DFT results

Task: estimate the HSE06 hybrid DFT result for a tin-on-silicon substitution paired with interstitial oxygen in α-quartz SiO2 [P3221, No. 154] (lowest formation energy configuration for each q) (remark: the supercell may bias an open shell's anisotropy; not checked against measurements).
Answer: transition level above the valence band top at a hydrostatic volume change of -1.5% (+2/+1) 0.625 eV, transition level above the valence band top at a hydrostatic volume change of +1.5% (+2/+1) 0.608 eV, transition level above the valence band top at -2% biaxial strain in the (001) plane (+2/+1) 0.687 eV, transition level above the valence band top at +2% biaxial strain in the (001) plane (+2/+1) 0.586 eV, transition level above the valence band top at -1% strain under uniaxial stress along [100] in the most favourable orientation (+2/+1) 0.604 eV and transition level above the valence band top at +1% strain under uniaxial stress along [100] in the most favourable orientation (+2/+1) 0.594 eV

Task: estimate the HSE06 hybrid DFT result for a carbon-on-oxygen substitution paired with interstitial gallium in β-Ga2O3 (lowest formation energy configuration for each q) (remark: its two charges lie on unlike sites or axes; not checked against measurements).
Answer: transition level above the valence band top at a hydrostatic volume change of -1.5% (+3/+1) 1.980 eV, transition level above the valence band top at a hydrostatic volume change of +1.5% (+3/+1) 1.979 eV, transition level above the valence band top at -2% biaxial strain in the (001) plane (+3/+1) 1.842 eV, transition level above the valence band top at +2% biaxial strain in the (001) plane (+3/+1) 2.028 eV, transition level above the valence band top at -1% strain under uniaxial stress along [100] (+3/+1) 1.984 eV and transition level above the valence band top at +1% strain under uniaxial stress along [100] (+3/+1) 1.975 eV

Q: What does HSE06 hybrid DFT give for interstitial carbon paired with the fluorine interstitial in 4H-SiC (lowest formation energy configuration for each q) (remark: the spin is unsure; not checked against measurements)?
A: The transition level above the valence band top at a hydrostatic volume change of -1.5% (-1/-2) is 2.620 eV, the transition level above the valence band top at a hydrostatic volume change of +1.5% (-1/-2) is 2.595 eV, the transition level above the valence band top at -2% biaxial strain in the (001) plane (-1/-2) is 2.671 eV, the transition level above the valence band top at +2% biaxial strain in the (001) plane (-1/-2) is 2.435 eV, the transition level above the valence band top at -1% strain under uniaxial stress along [100] in the most favourable orientation (-1/-2) is 2.572 eV and the transition level above the valence band top at +1% strain under uniaxial stress along [100] in the most favourable orientation (-1/-2) is 2.583 eV.

Task: estimate the HSE06 hybrid DFT result for a calcium-on-aluminum substitution paired with a chlorine-on-oxygen substitution in sapphire (Al2O3) (lowest formation energy configuration for each q) (remark: the supercell may bias an open shell's anisotropy; not checked against measurements).
Answer: transition level above the valence band top at a hydrostatic volume change of -1.5% (+2/+1) 0.287 eV, transition level above the valence band top at a hydrostatic volume change of +1.5% (+2/+1) 0.353 eV, transition level above the valence band top at -2% biaxial strain in the (001) plane (+2/+1) 0.271 eV, transition level above the valence band top at +2% biaxial strain in the (001) plane (+2/+1) 0.176 eV, transition level above the valence band top at -1% strain under uniaxial stress along [100] in the most favourable orientation (+2/+1) 0.323 eV and transition level above the valence band top at +1% strain under uniaxial stress along [100] in the most favourable orientation (+2/+1) 0.295 eV

Task: estimate the HSE06 hybrid DFT result for a substitutional gold atom paired with a substitutional tin atom in diamond cubic Si (lowest formation energy configuration for each q) (remark: the spin is unsure).
Answer: transition level above the valence band top at a hydrostatic volume change of -1.5% (0/-1) 0.766 eV, transition level above the valence band top at a hydrostatic volume change of +1.5% (0/-1) 0.774 eV, transition level above the valence band top at -2% biaxial strain in the (001) plane in the most favourable orientation (0/-1) 0.730 eV, transition level above the valence band top at +2% biaxial strain in the (001) plane in the most favourable orientation (0/-1) 0.563 eV, transition level above the valence band top at -1% strain under uniaxial stress along [110] in the most favourable orientation (0/-1) 0.652 eV and transition level above the valence band top at +1% strain under uniaxial stress along [110] in the most favourable orientation (0/-1) 0.767 eV

Task: estimate the HSE06 hybrid DFT result for a calcium-on-gallium substitution paired with the lithium interstitial in α-GaN (lowest formation energy configuration for each q) (remark: not checked against measurements).
Answer: transition level above the valence band top at a hydrostatic volume change of -1.5% (+1/0) 0.311 eV, transition level above the valence band top at a hydrostatic volume change of +1.5% (+1/0) 0.268 eV, transition level above the valence band top at -2% biaxial strain in the (001) plane (+1/0) 0.249 eV, transition level above the valence band top at +2% biaxial strain in the (001) plane (+1/0) 0.180 eV, transition level above the valence band top at -1% strain under uniaxial stress along [100] in the most favourable orientation (+1/0) 0.259 eV and transition level above the valence band top at +1% strain under uniaxial stress along [100] in the most favourable orientation (+1/0) 0.265 eV

Q: What does HSE06 hybrid DFT give for a manganese-on-aluminum substitution in cubic AlAs (lowest formation energy configuration for each q) (remark: not checked against measurements)?
A: The transition level above the valence band top at a hydrostatic volume change of -1.5% (+1/0) is 0.029 eV, the transition level above the valence band top at a hydrostatic volume change of +1.5% (+1/0) is 0.023 eV, the transition level above the valence band top at -2% biaxial strain in the (001) plane in the most favourable orientation (+1/0) is 0.040 eV and the transition level above the valence band top at +1% strain under uniaxial stress along [110] in the most favourable orientation (+1/0) is 0.018 eV.

Task: estimate the HSE06 hybrid DFT result for a carbon-on-nitrogen substitution paired with a hafnium-on-aluminum substitution in w-AlN (lowest formation energy configuration for each q) (remark: not checked against measurements).
Answer: transition level above the valence band top at a hydrostatic volume change of -1.5% (+1/0) 1.037 eV, transition level above the valence band top at a hydrostatic volume change of +1.5% (+1/0) 1.027 eV, transition level above the valence band top at -2% biaxial strain in the (001) plane (+1/0) 1.190 eV, transition level above the valence band top at +2% biaxial strain in the (001) plane (+1/0) 0.900 eV, transition level above the valence band top at -1% strain under uniaxial stress along [100] in the most favourable orientation (+1/0) 1.062 eV and transition level above the valence band top at +1% strain under uniaxial stress along [100] in the most favourable orientation (+1/0) 1.004 eV